First-principles data

## amorphous Al2O3 with 7.2 OH per nm², tetrakis(dimethylamido)hafnium adsorbed on a full inhibitor layer of acetylacetone (enol) (bound by Hacac + OH* → C5H7O2* + H2O; 3.6 per nm²), less one molecule per cell,, 1.11 nm² cell
optB88-vdW//r2SCAN+rVV10 results
remark: not checked against measurements; one patch of a glass that a learned potential made; the slab has a lower form
ΔE_ads for the molecularly adsorbed state (negative = stable): -1.07 eV

## bare W(110), Mo(CO)6 adsorbed on a full inhibitor layer of 1,2,4-triazole (bound by triazole → C2H3N3*; 2.7 per nm²), 1.48 nm² cell
r2SCAN+rVV10 results
remark: not checked against measurements
ΔE_ads for the molecularly adsorbed state (negative = stable): -0.79 eV

## clean ruthenium (0001) surface, bis(ethylcyclopentadienyl)ruthenium adsorbed on a full inhibitor layer of 1,2,4-triazole (bound by triazole → C2H3N3*; 3.8 per nm²), less one molecule per cell,, 1.57 nm² supercell
r2SCAN+rVV10 results
remark: not checked against measurements
ΔE_ads for the molecularly adsorbed state (negative = stable): -1.07 eV

## amorphous Si3N4 with 4.3×10¹⁴ cm⁻² NH2 and 4.3×10¹⁴ cm⁻² NH, MoO2Cl2 adsorbed on a full inhibitor layer of HCOOH (bound by HCOOH + NH2* → CHO2* + NH3; 4.3 per nm²), less one molecule per cell,, 1.16 nm² supercell
rev-vdW-DF2//r2SCAN+rVV10 results
remark: not checked against measurements; one patch of a glass that a learned potential made; the slab has a lower form
ΔE_ads for the molecularly adsorbed state (negative = stable): -0.90 eV